Simulation summary

amorphous InGaZnO4, Zn atom (bonded to 4 O; 3.60 Å from the defect) at an O vacancy (charge 0; the missing O was bonded to 1 In and 2 Ga; nearest metals Ga at 1.6 Å, Ga at 1.8 Å, In at 2.3 Å, Zn at 2.9 Å and Zn at 3.0 Å) | HSE06 on r2SCAN geometries (remark: such values missed their lab check; a learned potential made the glass) | ⁶⁷Zn quadrupolar coupling constant C_Q 22.5 MHz